DFT results

We ran optB88-vdW//PBE0-D3(BJ) on the gas-phase reaction Ni(Me-amd)2 → Ni(CH3NC(CH3)NCH2) + HMe-amd (HMe-amd: N,N'-dimethylacetamidine, Me-amd: N,N'-dimethylacetamidinate) (remark: not checked against measurements; a ground state's spin is unsure) and found that its reaction enthalpy at 298 K is 247.8 kJ/mol.